## iron(III) titanate(001) (No. 63), 15.2 Å thick film
GGA-PBE results
remark: not the ground state; doubtful
electronic density of states near the Fermi level (within about 0.2 eV): 0.255 states/eV per atom
electron spin polarization in an energy window around E_F: -0.14 %